First-principles data

* MgZr2O5 [Cmcm], +0.75% biaxial strain in the (001) plane: GGA-PBE electron effective mass 1.58 m_e
* MgSnO3 [Pca21]: vdW-DF2 electron effective mass 0.26 m_e
* wurtzite aluminium nitride [P63mc, no. 186], +1% [0001] uniaxial strain: r²SCAN electron effective mass 0.31 m_e
* Si2GeN4 [P21/m], +2% uniaxial strain along [010]: GFN1-xTB (tight binding) electron effective mass 0.98 m_e
* Si3GeAs4SeO [P1, no. 1]: GGA-PBE electron effective mass 0.47 m_e
* B3N2P [Cm]: GFN1-xTB (tight binding) electron effective mass 0.72 m_e
* ordered Cd0.25Zn0.75Te [Amm2, no. 38]: GGA-PBE electron effective mass 0.07 m_e
* GaAlSb2 [Cm]: DFT-LDA electron effective mass 0.07 m_e
* ordered Sn0.25Si0.75O2 [Cmmm, no. 65], keeping the SnGe3O8 lattice: GGA-PBE electron effective mass 0.23 m_e
* Y2Mn2O7 [Fd-3m], +2% biaxial strain in the (110) plane, other dimensions held: GGA-PBEsol (remark: doubtful) electron effective mass 1.08 m_e
* chalcopyrite magnesium silicon diphosphide: GGA-PBE electron effective mass 0.36 m_e
* GeC (germanium carbide) [P3m1, no. 156], (0001) in-plane biaxial strain of -4.5%: PBEsol+D3(BJ) electron effective mass 0.68 m_e